Calculated properties

* a free-standing (110) film of 8 cation layers cut from polar orthorhombic (Pca21) Hf0.5Zr0.5O2, polar axis c, Hf and Zr in alternate planes, with 3 × (O replaced by NH) on each face per 37 Å² cell: r2SCAN+rVV10 (remark: not checked against measurements; sensitive to the arrangement of H) magnitude of the difference between its faces' vacuum levels 0.00 eV, change in ionisation energy from the bare film (from the bulk band edge, mean of both faces) 0.01 eV
* isolated slab with 8 metal-atom layers built from bulk P21/c HfO2 in the (011) orientation, each face with 1 O exchanged for NH per 37 Å²: LDA on r2SCAN+rVV10 geometries (remark: not checked against measurements; sensitive to the arrangement of H) magnitude of the difference between its faces' vacuum levels 0.00 eV
* isolated slab with 8 metal-atom layers built from bulk P21/c ZrO2 in the (110) orientation, each face with 1 O exchanged for NH per 39 Å²: LDA on r2SCAN+rVV10 geometries (remark: not checked against measurements; sensitive to the arrangement of H) magnitude of the difference between its faces' vacuum levels 0.00 eV